DFT results

PBEsol predicts that Zr3Nb3C4 (space group P3m1) (at 5 GPa) has a density of states within about 0.2 eV of the Fermi energy of 0.499 states/eV per atom.
HSE03 predicts that SnGeO<sub>4</sub> (space group Cmmm) has a calculated direct gap E<sub>g</sub>,dir of 2.090 eV.
PBE predicts that wurtzite MgSe (space group P6<sub>3</sub>mc) has an a-axis length of 4.257 Å, a c lattice constant of 6.863 Å, a crystal density of 3.184 g/cm3 and an avg. NN distance r<sub>NN</sub> of 2.595 Å. Experiment gives it a = 4.145, c = 6.723 Å (hexagonal). Experiment gives MgSe (cubic) a density of 4.2 g/cm³.
PBE gives Si<sub>3</sub>C<sub>2</sub>Ge (space group P6<sub>3</sub>mc) an average volume per atom of 13.5 Å3/atom.
PBE+U gives FeZn2V2O8 (space group Cmce) an average volume per atom of 11.8 Å3/atom.
PET-OMat-S (machine-learned potential) gives InAlN<sub>2</sub> (space group Pmc2<sub>1</sub>) (remark: without LO-TO splitting) a highest-frequency Γ mode without LO–TO splitting of 694 cm⁻¹.
SCAN gives Sc<sub>5</sub>In<sub>2</sub>N<sub>7</sub> (space group C2/m) (remark: doubtful: it includes the strain energy of another functional's geometry) a formation enthalpy of -1.54 eV atom⁻¹.
PBEsol predicts that GeSi<sub>2</sub>O<sub>6</sub> (space group C2) has a d<sub>min</sub>(Ge–first shell) of 1.740 Å and a maximum distance from Ge to its first-shell neighbors of 1.743 Å.